Relaxed structures from a DFT study of SiH3(NiPr2) adsorbed on fluorinated anatase TiO2(101), with 5.2 terminal F and 5.2 bridging F per nm²

They can include metastable forms and reference structures, such as a clean host or a free molecule. Learned potentials proposed many of the starting structures, and made any amorphous part.

A slab (C6F24H17NO84SiTi48), relaxed in r2SCAN+rVV10 with the first 42 atoms held:
181
Lattice="11.3252 0 0 0 10.2475 0 0 0 36" pbc="T T F"
F 3.767 3.546 5.002
F 7.538 3.544 5.002
F 11.314 3.545 5
F 1.879 8.669 5.002
F 5.65 8.667 5.001
F 9.429 8.669 5.001
F 3.764 1.224 6.089
F 7.542 1.224 6.09
F 11.317 1.224 6.089
F 1.877 6.347 6.089
F 5.652 6.347 6.089
F 9.429 6.348 6.089
Ti 3.766 3.128 6.697
Ti 7.542 3.128 6.697
Ti 11.317 3.127 6.695
Ti 1.878 8.25 6.697
Ti 5.652 8.25 6.696
Ti 9.428 8.251 6.696
O 1.878 3.411 6.979
O 5.653 3.412 6.982
O 9.428 3.411 6.98
O 3.765 8.535 6.982
O 7.541 8.535 6.98
O 11.316 8.536 6.98
O 3.765 4.921 7.495
O 7.541 4.921 7.494
O 11.316 4.92 7.494
O 1.878 10.044 7.495
O 5.653 10.044 7.493
O 9.428 10.045 7.494
Ti 3.766 0.142 7.724
Ti 7.541 0.141 7.724
Ti 11.317 0.142 7.724
Ti 1.879 5.265 7.725
Ti 5.654 5.265 7.725
Ti 9.43 5.266 7.725
O 3.767 1.957 8.402
O 7.542 1.957 8.403
O 11.316 1.958 8.403
O 1.879 7.081 8.402
O 5.655 7.081 8.403
O 9.43 7.081 8.403
O 1.878 4.924 9.57
O 5.653 4.924 9.571
O 9.429 4.924 9.57
O 3.766 10.048 9.571
O 7.54 10.048 9.571
O 11.316 10.048 9.57
Ti 3.767 1.677 10.265
Ti 7.541 1.677 10.265
Ti 11.316 1.678 10.265
Ti 1.878 6.802 10.265
Ti 5.654 6.802 10.266
Ti 9.428 6.801 10.266
O 1.879 2.023 10.464
O 5.654 2.023 10.465
O 9.428 2.022 10.466
O 3.766 7.147 10.464
O 7.541 7.146 10.465
O 11.316 7.147 10.465
O 3.766 3.507 11.035
O 7.541 3.507 11.036
O 11.316 3.507 11.035
O 1.878 8.631 11.035
O 5.653 8.631 11.036
O 9.428 8.631 11.036
Ti 1.879 3.856 11.214
Ti 5.654 3.857 11.215
Ti 9.428 3.857 11.217
Ti 3.766 8.981 11.216
Ti 7.541 8.981 11.218
Ti 11.315 8.982 11.215
O 3.767 0.59 11.91
O 7.541 0.59 11.91
O 11.316 0.59 11.909
O 1.878 5.714 11.908
O 5.653 5.713 11.909
O 9.428 5.713 11.909
O 1.879 3.555 13.101
O 5.654 3.555 13.103
O 9.429 3.556 13.103
O 3.765 8.679 13.103
O 7.54 8.679 13.104
O 11.315 8.679 13.102
Ti 3.767 0.288 13.775
Ti 7.542 0.287 13.775
Ti 11.315 0.289 13.774
Ti 1.877 5.414 13.772
Ti 5.653 5.413 13.774
Ti 9.427 5.412 13.774
O 1.879 0.641 13.974
O 5.654 0.641 13.975
O 9.428 0.641 13.974
O 3.764 5.765 13.973
O 7.54 5.764 13.974
O 11.315 5.766 13.972
O 3.767 2.121 14.555
O 7.541 2.121 14.554
O 11.316 2.121 14.553
O 1.877 7.245 14.554
O 5.652 7.245 14.554
O 9.427 7.245 14.553
Ti 1.879 2.464 14.734
Ti 5.655 2.466 14.735
Ti 9.428 2.465 14.742
Ti 3.765 7.588 14.738
Ti 7.54 7.587 14.743
Ti 11.314 7.59 14.735
O 1.875 4.351 15.432
O 5.651 4.352 15.436
O 9.426 4.351 15.437
O 3.768 9.472 15.436
O 7.544 9.473 15.438
O 11.314 9.474 15.435
O 1.877 2.196 16.62
O 5.658 2.197 16.622
O 9.429 2.196 16.624
O 3.765 7.316 16.622
O 7.538 7.316 16.623
O 11.311 7.319 16.62
Ti 1.874 4.04 17.254
Ti 5.651 4.039 17.26
Ti 9.424 4.034 17.261
Ti 3.769 9.154 17.26
Ti 7.545 9.151 17.261
Ti 11.313 9.16 17.26
O 3.762 4.376 17.51
O 7.537 4.371 17.519
O 11.313 4.375 17.514
O 1.88 9.496 17.509
O 5.656 9.494 17.513
O 9.429 9.494 17.52
O 3.769 0.758 18.03
O 7.544 0.759 18.038
O 11.317 0.758 18.039
O 1.875 5.884 18.034
O 5.649 5.882 18.048
O 9.424 5.883 18.043
Ti 1.879 1.04 18.289
Ti 5.658 1.045 18.29
Ti 9.427 1.046 18.317
Ti 3.762 6.168 18.309
Ti 7.539 6.165 18.325
Ti 11.311 6.175 18.296
F 1.88 2.95 18.916
F 5.633 2.95 18.92
F 9.432 2.95 18.923
F 3.766 8.067 18.923
F 7.54 8.065 18.925
F 11.322 8.075 18.916
F 1.9 0.641 20.013
F 5.656 0.647 20.012
F 9.435 0.642 20.028
F 3.741 5.737 20.024
F 7.533 5.738 20.03
F 11.318 5.773 20.017
H 2.396 3.691 21.132
H 3.617 1.944 21.221
H 11.267 3.752 21.247
H 0.52 2.092 21.488
H 5.884 2.798 21.69
H 4.709 4.117 21.716
C 0.494 3.094 21.917
H 1.375 5.715 22.022
C 1.911 3.64 22.109
C 5.027 3.208 22.226
C 3.907 2.159 22.257
H 5.233 0.486 22.358
C 1.902 5.048 22.705
H 2.917 5.421 22.839
H 3.589 0.104 22.872
C 4.371 0.864 22.903
N 2.716 2.707 22.91
H 11.282 3.056 22.868
H 5.334 3.461 23.244
H 1.385 5.071 23.666
H 4.68 1.017 23.941
Si 2.318 2.325 24.572
H 1.954 0.897 24.723
H 1.176 3.17 24.972
H 3.482 2.612 25.447
